Computed values

compound & symmetry & case & theory & result \\
\hline
MoTiTe₄ & P6̄m2, hexagonal & on the lattice of WMoTe4 & rev-vdW-DF2 & ⟨dNN⟩ 2.744 Å; average distance from the Ti site to its 6 nearest neighbors 2.757 Å \\
Ni₃Co₃Fe₂ & Fmmm, orthorhombic & - & GGA-PBEsol & longest Fe bond length in the first coordination shell 2.471 Å \\